1. dissociation of an isolated SnH(OH)₃ molecule into Sn(OH)₃ and H⁻ upon capture of a free electron: ωB97M-V//ωB97X-D3(BJ) (remark: not checked against measurements) thermochemical threshold at 0 K 2.28 eV
2. the gas-phase dissociative electron attachment e⁻ + WSCl → WCl⁻ + S: r2SCAN-D4//ωB97X-D3(BJ) (remark: not checked against measurements) thermochemical threshold at 0 K 4.38 eV
3. the gas-phase dissociative ionization e⁻ + SiClBr2I → SiBr2I⁺ + Cl + 2 e⁻: CCSD(T)//ωB97X-D3(BJ) (remark: not checked against measurements) thermochemical threshold at 0 K 11.85 eV
4. gas-phase dissociative electron attachment e⁻ + SiMe2(CF3) → SiMe(CF3) + CH3⁻: B2GP-PLYP-D3(BJ)//ωB97X-D3(BJ) (remark: not checked against measurements) thermochemical threshold at 0 K 2.76 eV
5. gas-phase dissociative electron attachment e⁻ + SiMe(NMe2)2 → SiMe(NMe2) + NMe2⁻: ωB97M-V//ωB97X-D3(BJ) (remark: not checked against measurements) thermochemical threshold at 0 K 1.63 eV
6. the gas-phase dissociative ionization e⁻ + GaCl3(OMe2) → GaCl3 + Me2O⁺ + 2 e⁻: r2SCAN-D4//ωB97X-D3(BJ) (remark: not checked against measurements) thermochemical threshold at 0 K 10.51 eV
7. dissociation of an isolated AsF₂Br molecule into AsF₂ and Br⁻ upon capture of a free electron: CCSD(T)//ωB97X-D3(BJ) (remark: not checked against measurements) thermochemical threshold at 0 K -0.44 eV
8. gas-phase ion-pair formation e⁻ + Htriaz → (CH3)2CHNNNH⁻ + iPr⁺ + e⁻, parent molecule: 1,3-diisopropyltriazene: PBE0-D3(BJ)//ωB97X-D3(BJ) (remark: not checked against measurements) thermochemical threshold at 0 K 8.73 eV